Computed values

| Formula | Space group | System | Method | Largest local magnetic moment (spin contribution) [μB] |
|---|---|---|---|---|
| hafnium vanadium oxide HfV₂O₆ | C2/m | (1 1 0) slab, 12.9 Å thick layer | HSE06 | 0.803 |